| Compound | System | Theory | Remark | ΔEB(O 1s, initial state) with respect to the pristine-film O average [eV] | Initial-state O 1s core-level binding energy shift relative to the same atom in the defect-free structure [eV] |
|---|---|---|---|---|---|
| amorphous In-Zn oxide (In:Zn = 5:1) | O atom (neighbours In at 2.06 Å (which has 5 O), Zn at 2.07 Å (4 O), In at 2.22 Å (6 O), In at 2.26 Å (5 O); 2.63 Å from the defect) at interstitial H (charge -1; as H on metal; nearest metals In at 1.8 Å, In at 2.3 Å, In at 2.5 Å, In at 3.1 Å and In at 3.1 Å) | r2SCAN meta-GGA | not checked against measurements; a learned potential made the glass; usually not the lowest form at this charge; includes a lasting rearrangement of the glass; without the cell's charged background, about 0.2 eV higher per unit of positive charge; with the core hole its sign may differ | -0.06 | -0.30 |